Relaxed structures from a DFT study of interstitial As in Al7BN8 (Cm)

They can include metastable forms and reference structures, such as a clean host or a free molecule. Learned potentials proposed many of the starting structures, and made any amorphous part.

A periodic cell (Al42AsB6N48, charge -3), relaxed in r2SCAN with forces of up to 0.18 eV/Å left:
97
Lattice="9.7657 0 0.0055 4.8829 -9.1373 0.0027 -0.0177 0 -10.5579" pbc="T T T"
Al 4.914 -3.045 -10.553
N 8.041 -9.08 -10.51
Al 9.91 -9.104 -10.537
Al 5.029 -6.119 -10.536
Al 9.7 -6.084 -10.456
N 12.925 -6.147 -10.505
Al 9.692 -0.005 -10.447
Al 7.417 -4.622 -9.782
Al 7.412 -1.459 -9.794
N 10.484 -4.563 -9.694
N 10.49 -1.526 -9.694
Al 12.341 -7.712 -9.556
N 5.551 -7.616 -9.618
N 10.431 -7.607 -9.616
Al 7.455 -7.52 -9.561
Al 2.552 -4.612 -9.643
N 5.504 -4.553 -9.638
Al 2.556 -1.478 -9.643
N 5.499 -1.532 -9.645
N 8.352 -0.311 -8.562
N 8.339 -5.744 -8.53
As 7.877 -3.016 -8.023
Al 9.814 -1.486 -7.951
Al 4.872 -7.698 -7.885
Al 9.762 -7.535 -7.88
Al 9.81 -4.606 -7.948
N 3.057 -4.616 -7.778
Al 4.957 -4.595 -7.836
N 3.062 -1.477 -7.777
Al 4.964 -1.504 -7.839
N 7.896 -8.025 -7.69
N 12.78 -7.2 -7.679
Al 12.279 -8.896 -7.079
Al 7.389 -6.337 -7.073
N 10.45 -9.113 -7.007
N 5.562 -6.12 -7.006
N 10.614 -6.037 -6.974
B 12.219 -5.989 -6.974
N 0.851 -0.057 -6.981
B 2.455 -0.103 -6.982
N 10.441 -3.051 -6.939
Al 2.491 -3.047 -6.933
N 5.47 -3.052 -6.771
B 6.956 -3.043 -6.44
Al 9.746 -9.132 -5.294
N 12.865 -9.132 -5.32
Al 4.861 -6.1 -5.293
N 7.981 -6.1 -5.317
Al 9.866 -6.07 -5.276
N 12.742 -6.029 -5.331
Al 9.724 -3.047 -5.26
N 2.979 -0.064 -5.34
Al 0.101 -0.024 -5.283
N 3.016 -3.047 -5.144
Al 4.831 -3.048 -5.072
N 7.743 -3.05 -5.144
N 5.476 -7.61 -4.379
Al 7.357 -7.623 -4.409
N 10.358 -7.621 -4.38
Al 12.24 -7.609 -4.41
Al 7.308 -4.678 -4.331
Al 2.424 -4.55 -4.294
N 5.439 -4.621 -4.318
N 10.316 -4.55 -4.32
Al 2.425 -1.543 -4.295
N 5.44 -1.473 -4.321
N 10.317 -1.542 -4.321
Al 7.311 -1.418 -4.335
N 12.779 -7.711 -2.602
Al 4.927 -7.641 -2.589
Al 9.81 -7.588 -2.591
N 7.899 -7.519 -2.601
N 7.896 -4.732 -2.577
N 7.897 -1.364 -2.582
Al 4.914 -4.584 -2.544
Al 9.81 -4.597 -2.536
N 3.015 -4.454 -2.476
N 3.014 -1.639 -2.477
Al 4.914 -1.507 -2.546
Al 9.81 -1.493 -2.536
N 10.548 -9.116 -1.773
B 12.218 -9.103 -1.797
N 5.667 -6.11 -1.77
B 7.338 -6.122 -1.793
Al 7.379 -3.046 -1.815
N 10.606 -3.045 -1.755
N 5.522 -9.122 -1.678
Al 7.361 -9.103 -1.653
N 10.407 -6.107 -1.679
Al 12.247 -6.128 -1.652
B 2.464 -3.046 -1.696
N 5.537 -3.045 -1.742
N 12.714 -9.102 -0.374
N 7.837 -6.122 -0.366
N 8.087 -3.044 -0.169
N 3.05 -3.046 -0.131
Al 9.949 -3.043 0.001

A periodic cell (Al42AsB6N48, charge +1), relaxed in r2SCAN with forces of up to 0.43 eV/Å left:
97
Lattice="9.7657 0 0.0055 4.8829 -9.1373 0.0027 -0.0177 0 -10.5579" pbc="T T T"
Al 5.02 -6.076 -10.533
N 12.923 -6.088 -10.537
N 8.021 -3.063 -10.543
Al 9.887 -3.073 -10.534
N 3.115 -0.006 -10.509
Al 12.305 -7.664 -9.843
N 10.463 -7.58 -9.794
Al 2.47 -1.594 -9.763
Al 7.403 -7.582 -9.702
Al 7.389 -1.551 -9.721
N 5.553 -1.529 -9.721
N 5.513 -7.635 -9.615
Al 2.495 -4.616 -9.614
N 10.372 -4.612 -9.596
N 5.458 -4.526 -9.61
Al 7.342 -4.515 -9.64
N 10.348 -1.511 -9.617
N 3.252 -2.015 -8.197
N 12.618 -7.78 -8.01
Al 10.447 -7.397 -7.988
N 8.345 -7.301 -8.031
Al 5.005 -1.674 -7.983
Al 4.765 -7.592 -7.907
Al 9.697 -1.584 -7.878
Al 4.929 -4.584 -7.835
Al 9.769 -4.531 -7.85
N 7.876 -4.405 -7.786
N 7.789 -1.718 -7.81
N 3.02 -4.773 -7.707
B 8.574 -8.533 -7.381
N 9.993 -9.05 -7.052
N 5.327 -9.122 -6.987
N 5.516 -6.147 -7.021
Al 7.372 -6.031 -6.999
Al 2.462 -3.079 -6.967
N 5.711 -3.079 -6.978
B 7.303 -3.087 -6.989
N 10.372 -3.039 -6.992
Al 7.39 -0.102 -7.009
N 10.65 -5.936 -6.896
B 12.137 -5.72 -6.735
As 2.271 -0.548 -6.644
N 12.749 -6.046 -5.366
N 7.854 -3.047 -5.398
N 12.735 -9.13 -5.251
Al 4.888 -6.086 -5.279
N 7.964 -6.103 -5.253
Al 9.738 -3.035 -5.263
Al 14.606 -9.125 -5.167
Al 9.829 -6.063 -5.205
N 3.111 -3.061 -5.217
Al 4.979 -3.059 -5.243
Al 9.757 -9.117 -5.1
N 7.932 -9.107 -4.834
N 5.493 -4.6 -4.358
Al 7.362 -4.581 -4.361
N 5.49 -1.53 -4.351
N 5.43 -7.584 -4.336
N 10.38 -7.579 -4.332
Al 12.227 -7.604 -4.337
Al 2.472 -4.52 -4.305
N 10.359 -4.522 -4.339
Al 7.344 -1.53 -4.348
N 10.316 -1.532 -4.329
Al 7.315 -7.508 -4.217
Al 2.442 -1.614 -4.229
Al 9.829 -7.575 -2.551
Al 4.954 -4.568 -2.576
Al 9.816 -4.56 -2.568
Al 4.936 -1.559 -2.567
N 12.788 -7.738 -2.521
Al 4.927 -7.616 -2.545
N 7.91 -4.681 -2.535
N 3.044 -4.464 -2.527
Al 9.811 -1.516 -2.543
N 7.904 -1.406 -2.537
N 7.912 -7.422 -2.431
N 3.024 -1.71 -2.445
N 5.688 -0.005 -1.776
B 7.347 -0.032 -1.76
N 5.561 -9.134 -1.725
N 5.703 -6.087 -1.727
B 7.343 -6.074 -1.698
N 10.43 -6.059 -1.721
Al 12.266 -6.075 -1.697
B 2.465 -3.077 -1.707
N 5.542 -3.062 -1.713
Al 7.376 -3.055 -1.703
N 10.571 -3.048 -1.729
Al 2.513 0.001 -1.705
N 2.958 -3.12 -0.202
N 7.926 -0.05 -0.231
N 7.859 -6.04 -0.135
Al 9.761 -6.07 -0.017
Al 4.854 -3.046 -0.005
Al 0.046 -0.007 -0.009
Al 5.018 0 -0.016

A periodic cell (Al105AsB15N120, charge +1), relaxed in r2SCAN with forces of up to 0.15 eV/Å left:
241
Lattice="9.7746 -9.1373 5.2844 -9.7746 -9.1373 -5.2844 4.8652 -9.1373 -10.5552" pbc="T T T"
Al -4.891 -18.273 -15.814
N -1.638 -20.372 -13.492
N -1.413 -16.438 -13.297
Al -4.876 -16.707 -13.15
B -1.192 -17.672 -12.663
N 0.841 -21.373 -12.263
N 0.236 -18.193 -12.336
N -4.198 -15.248 -12.275
Al -2.358 -15.133 -12.264
N 0.902 -15.034 -12.188
As -2.584 -18.881 -11.923
N 2.975 -21.351 -10.658
N 2.969 -15.125 -10.652
N -1.933 -12.191 -10.686
N 3.04 -18.274 -10.564
Al -4.917 -15.242 -10.561
N 3.137 -24.385 -10.525
Al 0.116 -21.357 -10.52
Al 4.862 -21.345 -10.542
N -1.779 -15.245 -10.52
Al 0.084 -15.197 -10.477
Al -0.041 -12.164 -10.546
N 3.106 -12.152 -10.512
Al -0.012 -18.267 -10.381
N -1.835 -18.267 -10.096
N 5.554 -25.916 -9.6
Al 2.486 -22.901 -9.63
N 5.496 -22.835 -9.625
N 0.624 -19.808 -9.624
Al 2.492 -19.8 -9.629
N 5.447 -19.824 -9.637
Al 2.488 -16.751 -9.643
N -4.33 -16.73 -9.61
N 0.63 -16.731 -9.615
N 5.423 -16.733 -9.642
N -4.298 -13.747 -9.646
Al -2.421 -13.728 -9.635
N 0.58 -13.651 -9.603
N 5.483 -13.722 -9.63
Al 2.457 -13.599 -9.566
N 0.587 -10.677 -9.639
Al 2.454 -10.663 -9.637
N 5.488 -10.645 -9.618
Al -2.456 -16.653 -9.494
Al 4.951 -22.864 -7.85
Al 9.792 -22.751 -7.852
Al 4.927 -19.796 -7.851
Al -4.849 -13.717 -7.865
Al 4.932 -13.733 -7.85
Al 4.845 -10.752 -7.872
Al -4.834 -10.691 -7.883
Al 0.052 -10.661 -7.864
N 3.036 -22.984 -7.789
N 7.901 -22.647 -7.79
N 7.889 -19.918 -7.8
Al 0.048 -19.838 -7.834
Al 9.804 -19.776 -7.849
N 3.014 -19.68 -7.797
N 3.008 -16.879 -7.807
Al 4.919 -16.782 -7.849
Al 0.043 -16.73 -7.827
N 7.887 -16.679 -7.804
Al 9.803 -16.748 -7.847
N 7.87 -13.99 -7.76
N -1.874 -13.843 -7.796
Al 0.032 -13.717 -7.828
Al 9.778 -13.747 -7.838
N 3.013 -13.586 -7.769
N -6.75 -10.793 -7.83
N 2.973 -10.812 -7.794
N -1.863 -10.569 -7.837
N 3.007 -7.48 -7.803
N -1.877 -16.579 -7.704
N -4.068 -9.162 -7.06
B -2.422 -9.187 -7.05
N 0.645 -21.343 -6.98
Al 2.484 -21.335 -6.98
N 5.681 -21.325 -7.016
B 7.316 -21.303 -7.007
N 10.41 -21.271 -6.976
N 0.785 -18.284 -7.019
B 2.423 -18.284 -6.998
N 5.51 -18.29 -6.995
Al 7.347 -18.291 -6.976
N 10.578 -18.265 -7.002
N 5.667 -15.266 -7.012
B 7.317 -15.281 -7.011
N -4.101 -15.236 -6.998
N 0.634 -15.226 -6.971
Al 2.474 -15.239 -6.966
N 10.406 -15.246 -6.979
Al 7.357 -12.341 -6.969
B -7.325 -12.227 -7.036
N -4.25 -12.203 -7.017
Al -2.412 -12.201 -6.994
N 0.792 -12.19 -7
B 2.41 -12.19 -6.976
N 5.503 -12.223 -6.987
N 0.659 -9.149 -7.018
Al 2.491 -9.141 -6.977
N 5.39 -9.143 -6.971
B -2.453 -15.242 -6.95
N -6.808 -12.241 -5.542
N -1.859 -9.213 -5.522
N 2.95 -18.282 -5.413
N 12.752 -18.262 -5.376
N 7.843 -15.27 -5.383
N -1.935 -15.228 -5.362
N 2.944 -12.188 -5.387
N 2.955 -6.112 -5.404
N 3.113 -21.334 -5.258
Al 4.987 -21.334 -5.26
Al 0.103 -18.281 -5.251
Al 4.852 -18.289 -5.282
N 7.996 -18.293 -5.258
Al 9.867 -18.274 -5.253
Al -0.034 -15.239 -5.254
Al 4.994 -15.249 -5.255
Al 9.739 -15.246 -5.266
Al -4.91 -12.188 -5.299
N -1.76 -12.23 -5.271
Al 0.104 -12.218 -5.251
Al 4.845 -12.204 -5.268
Al -4.721 -9.151 -5.299
Al 0.017 -9.168 -5.308
Al 0.122 -6.091 -5.268
N 3.117 -15.241 -5.249
N 8.02 -12.238 -5.217
N -6.61 -9.156 -5.243
N 3.026 -9.15 -5.212
Al 4.863 -9.147 -5.152
Al -2.299 -7.682 -4.561
Al -7.272 -10.74 -4.5
N -4.153 -7.586 -4.507
N 0.595 -19.829 -4.359
Al 2.475 -19.837 -4.378
N 5.474 -19.788 -4.374
Al 7.351 -19.781 -4.377
Al -2.417 -16.789 -4.352
N 5.478 -16.798 -4.367
Al 7.357 -16.808 -4.365
Al 2.479 -16.733 -4.364
N 10.366 -16.737 -4.354
Al 12.235 -16.721 -4.359
Al 2.476 -13.753 -4.362
N 5.484 -13.696 -4.36
N -4.179 -10.682 -4.434
Al -2.335 -10.712 -4.42
Al -7.205 -7.597 -4.44
N 0.553 -7.65 -4.366
Al 2.47 -4.552 -4.382
N 0.597 -16.74 -4.349
N 10.384 -13.76 -4.339
N -4.32 -13.681 -4.347
Al -2.428 -13.686 -4.348
N 0.601 -13.75 -4.343
Al 7.367 -13.726 -4.345
N 0.557 -10.663 -4.343
Al 2.436 -10.657 -4.338
N 5.444 -10.708 -4.321
Al 2.428 -7.644 -4.341
N 0.585 -4.554 -4.349
Al 7.334 -10.801 -4.219
Al -4.755 -10.843 -2.71
N -1.976 -7.831 -2.734
Al -4.163 -7.39 -2.702
Al 0.07 -16.775 -2.568
Al 4.957 -16.755 -2.591
Al 9.83 -16.775 -2.58
Al 0.064 -13.721 -2.571
Al 4.946 -13.723 -2.586
Al 9.829 -13.712 -2.568
Al 0.047 -10.705 -2.565
Al -0.052 -7.662 -2.606
Al 0.078 -4.582 -2.57
N 3.001 -4.491 -2.556
N -1.85 -16.884 -2.511
N 7.917 -16.893 -2.531
N 3.039 -16.636 -2.523
N 3.029 -13.832 -2.529
N -1.849 -13.618 -2.51
N 7.917 -13.598 -2.504
N -1.901 -10.885 -2.512
Al 4.913 -10.668 -2.541
N 2.998 -10.546 -2.505
N 2.993 -7.762 -2.508
Al 4.904 -7.629 -2.542
N 7.903 -10.858 -2.417
N -1.854 -4.63 -2.443
N 0.67 -18.281 -1.694
Al 2.514 -18.284 -1.708
Al -2.393 -15.25 -1.691
N 0.827 -15.244 -1.729
B 2.461 -15.224 -1.732
N 5.545 -15.232 -1.746
Al 7.382 -15.238 -1.716
N 10.583 -15.241 -1.733
B 12.204 -15.24 -1.716
B -2.425 -12.264 -1.707
N 0.644 -12.207 -1.705
Al 2.484 -12.2 -1.696
N 5.688 -12.202 -1.714
B 7.333 -12.197 -1.672
Al -2.382 -9.278 -1.737
N 0.769 -9.155 -1.741
B 2.417 -9.149 -1.712
N 5.516 -9.148 -1.704
Al 7.361 -9.149 -1.681
N 0.581 -6.142 -1.741
Al 2.444 -6.12 -1.708
N 0.8 -3.056 -1.744
Al -2.395 -2.938 -1.676
B -2.497 -5.607 -1.453
N 3.003 -15.205 -0.168
N 7.847 -12.207 -0.064
N 2.945 -9.144 -0.12
Al 0.148 -15.243 0.029
Al 4.899 -15.225 -0.035
N 8.032 -15.22 0.015
N 3.128 -12.18 0.028
Al 5.006 -12.188 0.036
Al 9.747 -12.193 0.019
Al 0.095 -9.146 0.01
Al 4.854 -9.14 0.014
N 8.001 -9.141 0.042
Al 0.012 -6.071 0.002
N 3.088 -6.107 0.019
Al 4.971 -6.097 0.034
Al 0.121 -3.047 0.019
Al 7.371 -13.759 0.94
Al 2.504 -13.671 0.906
N 5.49 -13.748 0.946
Al 2.471 -10.693 0.914
N 5.484 -10.636 0.932
Al 7.368 -10.629 0.93
Al 2.461 -7.596 0.917
N 5.474 -7.644 0.93
Al 2.507 -4.594 0.927
Al 9.853 -10.645 2.707
N 7.935 -10.499 2.767
B 7.349 -9.112 3.564

A periodic cell (Al42AsB6N48, charge -2, atomic moments summing to 0.5 μB), relaxed in r2SCAN with forces of up to 0.37 eV/Å left:
97
Lattice="9.7657 0 0.0055 4.8829 -9.1373 0.0027 -0.0177 0 -10.5579" pbc="T T T"
Al 4.917 -3.046 -10.554
N 8.04 -9.111 -10.522
Al 9.903 -9.106 -10.522
Al 5.019 -6.123 -10.524
Al 9.739 -6.069 -10.492
N 12.922 -6.121 -10.518
Al 9.735 -0.025 -10.49
Al 7.395 -4.592 -9.804
Al 7.394 -1.5 -9.805
Al 2.569 -4.593 -9.653
N 10.5 -4.567 -9.692
Al 2.57 -1.501 -9.653
N 10.502 -1.526 -9.693
N 5.51 -7.646 -9.608
Al 7.406 -7.609 -9.603
N 10.395 -7.583 -9.603
Al 12.293 -7.627 -9.597
N 5.499 -4.556 -9.634
N 5.498 -1.535 -9.635
N 8.254 -5.352 -8.326
N 8.256 -0.721 -8.34
As 7.922 -3.042 -8.004
Al 9.92 -4.58 -7.919
Al 9.917 -1.512 -7.922
Al 4.926 -7.658 -7.844
Al 9.811 -7.573 -7.84
N 3.064 -4.645 -7.788
Al 4.97 -4.583 -7.822
Al 4.973 -1.508 -7.821
N 3.067 -1.446 -7.787
N 7.919 -7.925 -7.742
N 12.804 -7.301 -7.734
N 10.449 -9.117 -6.984
Al 12.282 -8.968 -7.026
Al 7.398 -6.261 -7.028
N 5.564 -6.111 -6.987
N 10.644 -6.069 -6.978
B 12.245 -6.041 -6.981
B 2.477 -0.051 -6.989
N 0.88 -0.024 -6.984
Al 2.555 -3.045 -6.923
N 10.503 -3.046 -6.912
N 5.478 -3.047 -6.783
B 6.986 -3.036 -6.42
N 12.764 -6.054 -5.355
N 2.998 -0.037 -5.362
N 12.892 -9.123 -5.282
Al 4.881 -6.093 -5.274
N 8.008 -6.106 -5.285
Al 9.891 -6.079 -5.264
Al 0.126 -0.013 -5.27
Al 4.881 0.001 -5.273
Al 9.751 -3.045 -5.238
N 3.059 -3.046 -5.142
Al 4.873 -3.047 -5.072
N 7.796 -3.046 -5.102
N 5.5 -7.601 -4.362
Al 7.381 -7.616 -4.386
N 10.383 -7.628 -4.36
Al 12.263 -7.614 -4.384
Al 7.344 -4.673 -4.315
Al 2.455 -4.552 -4.313
N 5.47 -4.621 -4.305
N 10.351 -4.558 -4.321
Al 2.455 -1.539 -4.314
N 5.47 -1.471 -4.306
N 10.351 -1.533 -4.321
Al 7.344 -1.42 -4.316
N 12.8 -7.708 -2.566
Al 4.948 -7.634 -2.58
Al 9.831 -7.595 -2.578
N 7.919 -7.523 -2.567
N 7.915 -4.753 -2.541
Al 4.94 -4.586 -2.537
Al 9.829 -4.597 -2.545
N 3.038 -4.453 -2.487
N 3.036 -1.642 -2.488
Al 4.939 -1.506 -2.538
Al 9.83 -1.495 -2.545
N 7.916 -1.342 -2.542
B 12.239 -9.096 -1.753
B 7.357 -6.135 -1.753
Al 7.394 -3.047 -1.825
N 10.62 -3.046 -1.756
N 5.541 -9.125 -1.686
Al 7.38 -9.126 -1.671
N 10.578 -9.115 -1.737
N 5.696 -6.113 -1.738
N 10.425 -6.104 -1.685
Al 12.264 -6.106 -1.668
B 2.476 -3.048 -1.71
N 5.555 -3.046 -1.735
N 12.739 -9.087 -0.277
N 7.859 -6.144 -0.275
N 8.092 -3.046 -0.178
N 3.062 -3.047 -0.142
Al 9.954 -3.046 0.005

A periodic cell (Al105AsB15N120, charge -3), relaxed in r2SCAN with forces of up to 0.11 eV/Å left:
241
Lattice="9.7746 -9.1373 5.2844 -9.7746 -9.1373 -5.2844 4.8652 -9.1373 -10.5552" pbc="T T T"
Al -4.903 -16.823 -13.173
Al 0.084 -22.863 -13.12
Al 0.084 -19.777 -13.12
N -1.809 -19.675 -13.083
N -1.825 -16.883 -13.096
N 0.792 -15.227 -12.366
N 0.833 -21.32 -12.287
B -2.409 -18.271 -12.275
N 0.672 -18.259 -12.269
N -4.229 -15.264 -12.301
Al -2.391 -15.249 -12.283
N 2.944 -15.231 -10.956
N 2.979 -21.32 -10.664
N -1.857 -18.27 -10.664
N -1.873 -12.182 -10.701
N 3.205 -12.181 -10.736
Al -4.876 -15.227 -10.579
N -1.728 -15.232 -10.561
Al 0.164 -15.229 -10.572
Al 0.036 -12.182 -10.582
N 3.139 -24.421 -10.504
Al 0.158 -21.32 -10.525
Al 4.873 -21.32 -10.537
Al 0.049 -18.245 -10.537
N 3.138 -18.219 -10.504
Al 4.816 -15.188 -10.502
Al 4.812 -9.175 -10.497
Al 2.547 -13.737 -9.795
Al 2.544 -10.621 -9.802
N -4.255 -16.73 -9.651
Al -2.366 -16.715 -9.663
N -4.232 -13.731 -9.654
Al -2.35 -13.736 -9.667
N 0.63 -13.682 -9.652
N 5.622 -13.696 -9.715
N 0.627 -10.679 -9.657
N 5.624 -10.669 -9.715
N 5.509 -25.918 -9.647
Al 2.515 -22.907 -9.625
N 5.492 -22.823 -9.637
N 0.636 -19.765 -9.632
N 5.492 -19.817 -9.637
Al 2.515 -19.734 -9.625
N 0.676 -16.739 -9.631
N 5.506 -16.72 -9.646
Al 2.605 -16.616 -9.57
N 3.48 -9.466 -8.561
N 3.472 -14.876 -8.545
Al 4.973 -13.756 -7.968
As 3.016 -12.162 -7.994
Al 4.974 -10.61 -7.969
Al 0.066 -19.819 -7.864
Al 0.119 -16.748 -7.867
Al 4.876 -16.683 -7.885
Al -4.778 -13.69 -7.877
Al 0.112 -13.716 -7.851
Al -4.778 -10.674 -7.877
Al 0.116 -10.651 -7.854
N 3.05 -22.9 -7.785
Al 4.962 -22.868 -7.849
N 7.921 -22.721 -7.813
N 7.92 -19.92 -7.813
Al 4.962 -19.773 -7.849
N 3.05 -19.738 -7.785
N -1.811 -16.616 -7.82
N 7.949 -16.619 -7.813
N -1.811 -13.828 -7.813
N 7.966 -13.828 -7.8
N -6.688 -10.785 -7.801
N -1.809 -10.537 -7.813
N 2.997 -17.147 -7.693
N 2.994 -7.215 -7.69
N 10.564 -18.275 -7.085
Al 2.555 -15.435 -7.051
Al 2.557 -8.932 -7.055
N 0.657 -21.32 -6.994
Al 2.501 -21.32 -6.962
N 5.724 -21.321 -7.017
B 7.347 -21.32 -7.007
N 10.432 -21.32 -7.036
B 2.464 -18.367 -7.001
N 0.801 -18.316 -7.007
Al 7.384 -18.255 -6.999
N 5.546 -18.241 -7.016
N -4.031 -15.223 -7.034
B -2.4 -15.217 -7.019
N 0.715 -15.225 -6.996
N 5.79 -15.229 -7.002
B 7.365 -15.233 -6.991
N 10.446 -15.244 -6.984
B -7.265 -12.182 -7.015
N -4.176 -12.182 -7.013
Al -2.336 -12.182 -6.974
N 5.605 -12.187 -6.968
Al 7.416 -12.184 -6.977
N -4.03 -9.142 -7.034
B -2.399 -9.147 -7.019
N 0.717 -9.142 -6.997
N 5.79 -9.139 -7.002
N 0.593 -12.185 -6.767
B 2.091 -12.18 -6.412
N 12.716 -18.269 -5.679
N -1.88 -15.216 -5.43
N 7.918 -15.233 -5.38
N -6.69 -12.183 -5.433
N -1.879 -9.148 -5.429
Al 5.036 -21.32 -5.259
Al 0.142 -18.287 -5.26
N 3.003 -18.319 -5.337
Al 4.899 -18.276 -5.294
N 8.045 -18.269 -5.277
Al 9.937 -18.27 -5.29
Al 9.823 -15.257 -5.252
Al 0.019 -15.235 -5.285
N 3.146 -15.22 -5.287
Al 5.041 -15.221 -5.282
Al -4.82 -12.182 -5.289
Al 4.864 -12.184 -5.295
N -6.592 -9.127 -5.277
Al -4.735 -9.135 -5.28
Al 0.02 -9.132 -5.287
N 3.147 -9.146 -5.289
Al 5.042 -9.145 -5.282
Al 0.142 -6.079 -5.26
N 3.002 -6.045 -5.336
N 3.157 -21.319 -5.238
N -1.846 -12.182 -5.187
N 8.064 -12.183 -5.247
Al -0.023 -12.184 -5.06
N 2.879 -12.184 -5.102
N 0.632 -19.829 -4.364
N 5.543 -19.772 -4.369
Al 7.425 -19.765 -4.383
Al -2.369 -16.773 -4.417
N 5.519 -16.773 -4.366
Al 7.408 -16.787 -4.378
N 0.643 -16.732 -4.37
Al 2.524 -16.744 -4.376
N -4.26 -13.698 -4.351
N 5.5 -13.678 -4.362
Al 7.393 -13.672 -4.388
N -4.26 -10.668 -4.351
N 5.5 -10.689 -4.363
Al 7.394 -10.693 -4.388
Al -7.19 -10.644 -4.396
Al -7.272 -7.666 -4.37
N -4.242 -7.593 -4.39
Al -2.368 -7.592 -4.415
N 0.643 -7.634 -4.37
Al 2.525 -7.621 -4.377
N 0.632 -4.536 -4.364
Al 2.512 -19.842 -4.338
Al 12.38 -16.888 -4.285
N 10.451 -16.762 -4.347
N 0.577 -13.762 -4.295
Al 2.46 -13.811 -4.272
Al -2.399 -13.705 -4.331
N 10.41 -13.737 -4.347
Al -2.398 -10.659 -4.331
N 0.578 -10.605 -4.296
Al 2.462 -10.555 -4.274
Al 2.512 -4.523 -4.338
N -1.833 -4.686 -2.652
N -1.823 -16.837 -2.616
Al 0.089 -16.778 -2.584
Al 4.976 -16.75 -2.592
Al 9.895 -16.754 -2.583
Al 4.973 -13.727 -2.588
Al 9.841 -13.684 -2.579
Al 4.973 -10.639 -2.588
Al -4.793 -7.631 -2.611
Al 0.09 -7.587 -2.585
Al 4.976 -7.615 -2.592
N -1.822 -7.527 -2.613
Al -4.806 -4.558 -2.62
Al 0.082 -4.577 -2.587
N 7.964 -16.886 -2.536
N 3.059 -16.63 -2.522
N 3.052 -13.863 -2.475
Al 0.065 -13.721 -2.521
N -1.838 -13.591 -2.488
N 7.923 -13.577 -2.544
N -1.838 -10.774 -2.488
N 7.923 -10.788 -2.544
Al 0.065 -10.645 -2.522
N 3.052 -10.503 -2.476
N 3.059 -7.735 -2.523
N 3.086 -4.441 -2.517
N 5.705 -12.183 -1.756
B -2.412 -6.102 -1.829
Al -2.36 -3.045 -1.837
N 0.892 -3.045 -1.786
N 0.668 -18.281 -1.708
Al 2.504 -18.285 -1.699
Al -2.356 -15.268 -1.679
N 0.842 -15.246 -1.719
B 2.475 -15.243 -1.692
N 5.569 -15.239 -1.73
Al 7.413 -15.238 -1.735
N 10.574 -15.185 -1.722
B 12.237 -15.134 -1.715
B -2.414 -12.183 -1.692
N 0.667 -12.183 -1.707
Al 2.509 -12.183 -1.703
B 7.348 -12.183 -1.746
Al -2.356 -9.097 -1.678
N 0.842 -9.119 -1.719
B 2.474 -9.122 -1.693
N 5.568 -9.126 -1.731
Al 7.412 -9.127 -1.736
N 0.669 -6.084 -1.71
Al 2.505 -6.08 -1.701
N 7.875 -12.183 -0.177
N 3.002 -15.24 -0.112
N 3.001 -9.125 -0.112
Al 0.141 -15.252 0.037
Al 4.897 -15.24 -0.015
N 8.039 -15.236 -0.014
N 3.136 -12.183 0.021
Al 5.01 -12.183 -0.003
Al 9.78 -12.183 0.004
Al 0.14 -9.113 0.037
Al 4.896 -9.126 -0.015
N 8.039 -9.129 -0.015
N 3.181 -6.101 0.007
Al 5.039 -6.093 0.004
Al 0.204 -3.044 -0.033
Al 7.387 -13.738 0.844
Al 7.387 -10.628 0.842
Al 2.505 -13.682 0.908
N 5.504 -13.729 0.879
Al 2.505 -10.684 0.908
N 5.504 -10.637 0.878
Al 2.502 -7.562 0.914
N 5.531 -7.635 0.894
Al 2.584 -4.583 0.889
N 7.94 -10.542 2.63
Al 4.969 -10.67 2.663
Al 9.856 -10.649 2.697
Al 4.981 -7.597 2.673
B 7.361 -9.125 3.452
